Simulation summary

According to r2SCAN shifted to the HSE06 gap, Na2Mg2RuH8 (Pbam) has a direct absorption edge (α = 1 μm⁻¹) of 4.81 eV, a calculated onset energy in excess of the band gap E_g of 0.60 eV, a direct absorption edge (α = 10 μm⁻¹) of 5.61 eV, a direct-transition absorption coefficient α(589 nm) of 0.00 per μm and an ideal solar cell efficiency for a 0.5 μm thick absorber with direct absorption only of 0.0 %. At the r2SCAN+rVV10 shifted to the HSE06 gap level, C12H12AgN3O3S (P-1) shows a direct absorption edge (α = 1 μm⁻¹) of 4.18 eV, a calculated onset energy in excess of the band gap E_g of 0.03 eV, a direct absorption edge (α = 10 μm⁻¹) of 5.21 eV, a direct-transition absorption coefficient α(589 nm) of 0.00 per μm and an ideal solar cell efficiency for a 0.5 μm thick absorber with direct absorption only of 0.0 %. At the r2SCAN shifted to the HSE06 gap level, thorium orthosilicate (P21/c) shows a direct absorption edge (α = 1 μm⁻¹) of 7.10 eV, a calculated onset energy in excess of the band gap E_g of 0.18 eV, a direct absorption edge (α = 10 μm⁻¹) of 7.33 eV, a direct-transition absorption coefficient α(589 nm) of 0.00 per μm and an ideal solar cell efficiency for a 0.5 μm thick absorber with direct absorption only of 0.0 %. At the r2SCAN shifted to the HSE06 gap level, CuP4N7 (Pmn21) shows a direct absorption edge (α = 1 μm⁻¹) of 4.57 eV, a calculated onset energy in excess of the band gap E_g of 0.11 eV, a direct absorption edge (α = 10 μm⁻¹) of 4.77 eV, a direct-transition absorption coefficient α(589 nm) of 0.00 per μm and an ideal solar cell efficiency for a 0.5 μm thick absorber with direct absorption only of 0.0 %. At the r2SCAN+rVV10 shifted to the HSE06 gap level, Pt(NH3)2(OH)Cl·H2O (P21/c) shows a direct absorption edge (α = 1 μm⁻¹) of 5.19 eV, a calculated onset energy in excess of the band gap E_g of 0.55 eV, a direct absorption edge (α = 10 μm⁻¹) of 6.78 eV, a direct-transition absorption coefficient α(589 nm) of 0.00 per μm and an ideal solar cell efficiency for a 0.5 μm thick absorber with direct absorption only of 0.0 %. According to r2SCAN shifted to the HSE06 gap, CsKPdF6 (P3m1) has a direct absorption edge (α = 1 μm⁻¹) of 4.69 eV, a calculated onset energy in excess of the band gap E_g of 0.11 eV, a direct absorption edge (α = 10 μm⁻¹) of 6.03 eV, a direct-transition absorption coefficient α(589 nm) of 0.00 per μm and an ideal solar cell efficiency for a 0.5 μm thick absorber with direct absorption only of 0.0 %. At the r2SCAN shifted to the HSE06 gap level, CeAgVO5 (C2/c) shows a direct absorption edge (α = 1 μm⁻¹) of 3.39 eV, a calculated onset energy in excess of the band gap E_g of 0.19 eV, a direct absorption edge (α = 10 μm⁻¹) of 3.46 eV, a direct-transition absorption coefficient α(589 nm) of 0.00 per μm and an ideal solar cell efficiency for a 0.5 μm thick absorber with direct absorption only of 1.8 %. According to r2SCAN shifted to the HSE06 gap, NaRaSc(BO3)2 (R-3) has a direct absorption edge (α = 1 μm⁻¹) of 6.22 eV, a calculated onset energy in excess of the band gap E_g of 0.87 eV, a direct absorption edge (α = 10 μm⁻¹) of 6.56 eV, a direct-transition absorption coefficient α(589 nm) of 0.00 per μm and an ideal solar cell efficiency for a 0.5 μm thick absorber with direct absorption only of 0.0 %. At the r2SCAN shifted to the HSE06 gap level, Li2YNpF8 (I-4) shows a direct absorption edge (α = 1 μm⁻¹) of 4.17 eV, a calculated onset energy in excess of the band gap E_g of 0.11 eV, a direct absorption edge (α = 10 μm⁻¹) of 5.79 eV, a direct-transition absorption coefficient α(589 nm) of 0.00 per μm and an ideal solar cell efficiency for a 0.5 μm thick absorber with direct absorption only of 0.0 %. According to r2SCAN+rVV10 shifted to the HSE06 gap, RbTbSeS (R3m) (remark: 4f levels left out) has a direct absorption edge (α = 1 μm⁻¹) of 3.57 eV, a calculated onset energy in excess of the band gap E_g of 0.75 eV, a direct absorption edge (α = 10 μm⁻¹) of 3.69 eV, a direct-transition absorption coefficient α(589 nm) of 0.00 per μm and an ideal solar cell efficiency for a 0.5 μm thick absorber with direct absorption only of 0.7 %. According to r2SCAN shifted to the HSE06 gap, KBeAcF6 (P21/m) has a direct absorption edge (α = 1 μm⁻¹) of 9.29 eV, a calculated onset energy in excess of the band gap E_g of 0.13 eV, a direct absorption edge (α = 10 μm⁻¹) of 10.14 eV, a direct-transition absorption coefficient α(589 nm) of 0.00 per μm and an ideal solar cell efficiency for a 0.5 μm thick absorber with direct absorption only of 0.0 %. At the r2SCAN+U shifted to the HSE06 gap level, Rb3UO4 (Cmmm) shows a direct absorption edge (α = 1 μm⁻¹) of 4.24 eV, a calculated onset energy in excess of the band gap E_g of 1.44 eV, a direct absorption edge (α = 10 μm⁻¹) of 5.10 eV, a direct-transition absorption coefficient α(589 nm) of 0.00 per μm and an ideal solar cell efficiency for a 0.5 μm thick absorber with direct absorption only of 0.5 %. At the r2SCAN+U shifted to the HSE06 gap level, CaMnF5 (C2/c) shows a direct absorption edge (α = 1 μm⁻¹) of 4.01 eV, a calculated onset energy in excess of the band gap E_g of 0.16 eV, a direct absorption edge (α = 10 μm⁻¹) of 6.62 eV, a direct-transition absorption coefficient α(589 nm) of 0.00 per μm and an ideal solar cell efficiency for a 0.5 μm thick absorber with direct absorption only of 0.0 %. According to r2SCAN shifted to the HSE06 gap, BaAgCd2F8 (P-1) has a direct absorption edge (α = 1 μm⁻¹) of 3.10 eV, a calculated onset energy in excess of the band gap E_g of 0.06 eV, a direct absorption edge (α = 10 μm⁻¹) of 3.10 eV, a direct-transition absorption coefficient α(589 nm) of 0.00 per μm and an ideal solar cell efficiency for a 0.5 μm thick absorber with direct absorption only of 0.6 %. At the r2SCAN+rVV10 shifted to the HSE06 gap level, Cs2Tl2MgBr6 (C2/m) shows a direct absorption edge (α = 1 μm⁻¹) of 4.46 eV, a calculated onset energy in excess of the band gap E_g of 0.46 eV, a direct absorption edge (α = 10 μm⁻¹) of 4.85 eV, a direct-transition absorption coefficient α(589 nm) of 0.00 per μm and an ideal solar cell efficiency for a 0.5 μm thick absorber with direct absorption only of 0.0 %. According to r2SCAN+U shifted to the HSE06 gap, CrVF6 (R-3) has a direct absorption edge (α = 1 μm⁻¹) of 3.74 eV, a calculated onset energy in excess of the band gap E_g of 0.04 eV, a direct absorption edge (α = 10 μm⁻¹) of 4.64 eV, a direct-transition absorption coefficient α(589 nm) of 0.00 per μm and an ideal solar cell efficiency for a 0.5 μm thick absorber with direct absorption only of 0.3 %. According to r2SCAN shifted to the HSE06 gap, KInF3 (C2/m) has a direct absorption edge (α = 1 μm⁻¹) of 4.43 eV, a calculated onset energy in excess of the band gap E_g of 0.55 eV, a direct absorption edge (α = 10 μm⁻¹) of 4.47 eV, a direct-transition absorption coefficient α(589 nm) of 0.00 per μm and an ideal solar cell efficiency for a 0.5 μm thick absorber with direct absorption only of 0.0 %. According to r2SCAN shifted to the HSE06 gap, KMnO4 (Pnma) has a direct absorption edge (α = 1 μm⁻¹) of 3.36 eV, a calculated onset energy in excess of the band gap E_g of 0.04 eV, a direct absorption edge (α = 10 μm⁻¹) of 3.42 eV, a direct-transition absorption coefficient α(589 nm) of 0.00 per μm and an ideal solar cell efficiency for a 0.5 μm thick absorber with direct absorption only of 1.9 %. According to r2SCAN+rVV10 shifted to the HSE06 gap, RaBrCl (Pnma) has a direct absorption edge (α = 1 μm⁻¹) of 5.95 eV, a calculated onset energy in excess of the band gap E_g of 0.16 eV, a direct absorption edge (α = 10 μm⁻¹) of 6.64 eV, a direct-transition absorption coefficient α(589 nm) of 0.00 per μm and an ideal solar cell efficiency for a 0.5 μm thick absorber with direct absorption only of 0.0 %. At the r2SCAN shifted to the HSE06 gap level, diboron trisulfide (Cc) shows a direct absorption edge (α = 1 μm⁻¹) of 3.33 eV, a calculated onset energy in excess of the band gap E_g of 0.31 eV, a direct absorption edge (α = 10 μm⁻¹) of 4.06 eV, a direct-transition absorption coefficient α(589 nm) of 0.00 per μm and an ideal solar cell efficiency for a 0.5 μm thick absorber with direct absorption only of 1.8 %. According to r2SCAN+U shifted to the HSE06 gap, Ac2NiO4 (I4/mmm) has a direct absorption edge (α = 1 μm⁻¹) of 4.34 eV, a calculated onset energy in excess of the band gap E_g of 1.33 eV, a direct absorption edge (α = 10 μm⁻¹) of 5.13 eV, a direct-transition absorption coefficient α(589 nm) of 0.00 per μm and an ideal solar cell efficiency for a 0.5 μm thick absorber with direct absorption only of 0.0 %. At the r2SCAN shifted to the HSE06 gap level, KEuCu2F8 (I422) shows a direct absorption edge (α = 1 μm⁻¹) of 4.07 eV, a calculated onset energy in excess of the band gap E_g of 0.05 eV, a direct absorption edge (α = 10 μm⁻¹) of 4.07 eV, a direct-transition absorption coefficient α(589 nm) of 0.00 per μm and an ideal solar cell efficiency for a 0.5 μm thick absorber with direct absorption only of 0.0 %. At the r2SCAN shifted to the HSE06 gap level, Rb2NaHoF6 (I4/m) (remark: 4f levels left out) shows a direct absorption edge (α = 1 μm⁻¹) of 9.01 eV, a calculated onset energy in excess of the band gap E_g of 0.11 eV, a direct absorption edge (α = 10 μm⁻¹) of 9.85 eV, a direct-transition absorption coefficient α(589 nm) of 0.00 per μm and an ideal solar cell efficiency for a 0.5 μm thick absorber with direct absorption only of 0.0 %. According to r2SCAN shifted to the HSE06 gap, CsPrP4O12 (P21) (remark: 4f levels left out) has a direct absorption edge (α = 1 μm⁻¹) of 7.76 eV, a calculated onset energy in excess of the band gap E_g of 0.60 eV, a direct absorption edge (α = 10 μm⁻¹) of 7.90 eV, a direct-transition absorption coefficient α(589 nm) of 0.00 per μm and an ideal solar cell efficiency for a 0.5 μm thick absorber with direct absorption only of 0.0 %. At the r2SCAN+rVV10 shifted to the HSE06 gap level, LiBaScCl6 (P-31c) shows a direct absorption edge (α = 1 μm⁻¹) of 5.76 eV, a calculated onset energy in excess of the band gap E_g of 0.02 eV, a direct absorption edge (α = 10 μm⁻¹) of 5.81 eV, a direct-transition absorption coefficient α(589 nm) of 0.00 per μm and an ideal solar cell efficiency for a 0.5 μm thick absorber with direct absorption only of 0.0 %. At the r2SCAN shifted to the HSE06 gap level, hexagonal lithium tetrahydroborate (P63mc) shows a direct absorption edge (α = 1 μm⁻¹) of 8.49 eV, a calculated onset energy in excess of the band gap E_g of 0.35 eV, a direct absorption edge (α = 10 μm⁻¹) of 8.49 eV, a direct-transition absorption coefficient α(589 nm) of 0.00 per μm and an ideal solar cell efficiency for a 0.5 μm thick absorber with direct absorption only of 0.0 %. At the r2SCAN+rVV10 shifted to the HSE06 gap level, C4H18N2O9P2 (P-1) shows a direct absorption edge (α = 1 μm⁻¹) of 7.92 eV, a calculated onset energy in excess of the band gap E_g of 0.50 eV, a direct absorption edge (α = 10 μm⁻¹) of 8.98 eV, a direct-transition absorption coefficient α(589 nm) of 0.00 per μm and an ideal solar cell efficiency for a 0.5 μm thick absorber with direct absorption only of 0.0 %. At the r2SCAN shifted to the HSE06 gap level, KAlP2S7 (C2) shows a direct absorption edge (α = 1 μm⁻¹) of 3.78 eV, a calculated onset energy in excess of the band gap E_g of 0.10 eV, a direct absorption edge (α = 10 μm⁻¹) of 4.01 eV, a direct-transition absorption coefficient α(589 nm) of 0.00 per μm and an ideal solar cell efficiency for a 0.5 μm thick absorber with direct absorption only of 0.4 %. According to r2SCAN shifted to the HSE06 gap, BiCrO4Cl (C2/m) has a direct absorption edge (α = 1 μm⁻¹) of 3.36 eV, a calculated onset energy in excess of the band gap E_g of 0.19 eV, a direct absorption edge (α = 10 μm⁻¹) of 3.52 eV, a direct-transition absorption coefficient α(589 nm) of 0.00 per μm and an ideal solar cell efficiency for a 0.5 μm thick absorber with direct absorption only of 1.8 %. At the r2SCAN shifted to the HSE06 gap level, Rb2Sr(TeO3)2 (R-3m) shows a direct absorption edge (α = 1 μm⁻¹) of 4.87 eV, a calculated onset energy in excess of the band gap E_g of 0.05 eV, a direct absorption edge (α = 10 μm⁻¹) of 4.93 eV, a direct-transition absorption coefficient α(589 nm) of 0.00 per μm and an ideal solar cell efficiency for a 0.5 μm thick absorber with direct absorption only of 0.0 %. According to r2SCAN shifted to the HSE06 gap, ordered ZnGe0.5Si0.5N2 (P21) has a direct absorption edge (α = 1 μm⁻¹) of 4.22 eV, a calculated onset energy in excess of the band gap E_g of 0.06 eV, a direct absorption edge (α = 10 μm⁻¹) of 5.17 eV, a direct-transition absorption coefficient α(589 nm) of 0.00 per μm and an ideal solar cell efficiency for a 0.5 μm thick absorber with direct absorption only of 0.0 %. According to r2SCAN shifted to the HSE06 gap, KNaSnF6 (P312) has a direct absorption edge (α = 1 μm⁻¹) of 8.26 eV, a calculated onset energy in excess of the band gap E_g of 0.31 eV, a direct absorption edge (α = 10 μm⁻¹) of 8.58 eV, a direct-transition absorption coefficient α(589 nm) of 0.00 per μm and an ideal solar cell efficiency for a 0.5 μm thick absorber with direct absorption only of 0.0 %.